Simulation summary

silicon (100)-(2×1) surface with one NH$_2$ group and one hydrogen atom per dimer and the groups lined up on one side of the row, band of the antisymmetric N-H stretch of NH2 bonded to Si (2 modes per cell) at the reacting site after the step N-H* + HfCl4 → N-HfCl3* + HCl, 1.2 nm² cell / r2SCAN+rVV10 (remark: not checked against measurements; this method's intensities are noisy on Si and Ge, and weak ones by twofold or more; the product may have lower forms) / integrated IR absorption intensity per cell, polarised along the surface normal 2.4 km/mol
a-SiO$_2$ terminated by OH at an areal density of 4.1 nm⁻², band of the antisymmetric C-H stretch of CH3 bonded to N (the lower in wavenumber of 2 such; 4 modes per cell) at the reacting site before the step O-H* + O-Hf(C5H5)(NMe2)2* → (O)2Hf(C5H5)(NMe2)* + HNMe2 (earlier: HfCp(NMe2)3 binds at O-H and loses NMe2 as HNMe2), 1.5 nm² cell / rev-vdW-DF2 (remark: not checked against measurements; one small patch, and a learned potential made the glass) / integrated IR absorption intensity per cell, polarised along the surface normal 84 km/mol
hydroxylated α-Al$_2$O$_3$(0001) slab bearing 15.3 bridging OH per square nanometer of surface, band of the bend of OH bonded to two Al (the 3rd highest in wavenumber of 3 such; one mode per cell) at the reacting site before the step O-H* + SiMe2(NMe2)2 → O-SiMe2(NMe2)* + HNMe2, 1.4 nm² cell / DFT (PBEsol) (remark: not checked against measurements; less sure, as it couples to atoms that were held) / integrated IR absorption intensity per cell, polarised along the surface normal 8.8 km/mol
β-Si$_3$N$_4$(0001) with 6.0 NH$_2$/nm² and 6.0 NH/nm², band of the C-H stretch of CH3 bonded to N (the higher in wavenumber of 2 such; 2 modes per cell) at the reacting site after the step N-H* + SiMe2(NMe2)2 → N-SiMe2(NMe2)* + HNMe2, 1.5 nm² cell / DFT (PBEsol) (remark: not checked against measurements; the product may have lower forms; rough, from few k-points) / absolute IR intensity A per cell (E ∥ surface, both directions summed) 110 km/mol
otherwise clean Ge(001)-2×1, band of the bend of GeH bonded to three Ge (2 modes per cell) at the reacting site before the step I* + H* → HI(g) (at facing atoms of two dimer rows (Ge-I and Ge-H)), 2.6 nm² cell / DFT (PBEsol) (remark: not checked against measurements; rough, from few k-points) / absolute IR intensity A per cell (E ∥ surface, both directions summed) 1100 km/mol